Ta₃MoN₂ (P3m1, no. 156) | AM05 | volume per atom 12.9 Å3/atom
ordered Ba₀.₅Ca₀.₅MgAu₂Sn (C222, no. 21) | PET-MAD-S 1.6 (machine-learned potential) | volume per atom 24.2 Å3/atom
Mo2GaC MAX phase (P63/mmc) | DFT (r2SCAN) | volume per atom 13.2 Å3/atom
Ge₅Pb₃C₆ (Cm, no. 8) | DFT-PBEsol | volume per atom 16.6 Å3/atom
Zr2Ta2Cu (I4/mmm) | PET-OMAD-S (machine-learned potential) | volume per atom 18.2 Å3/atom
ordered Ga₁.₅Al₀.₅NAs (Cm, no. 8) | hybrid DFT (HSE06) | volume per atom 16.4 Å3/atom
Mo₂Rh₃Ni (P6̄m2, no. 187) | DFT (r2SCAN) (remark: doubtful) | volume per atom 13.9 Å3/atom
ordered Ba₀.₅Sr₀.₅Sc₂InGa (Amm2, no. 38) | DFT-PBEsol | volume per atom 27.0 Å3/atom